compound & space group & functional & D(E) averaged from about 0.2 eV below to about 0.2 eV above EF [states/eV per atom] \\
\hline
PdTe5 & C2/m, No. 12 & r2SCAN & 0.143 \\
Hf2Ru2SiGe3 & Amm2, No. 38 & r2SCAN+rVV10 & 0.295 \\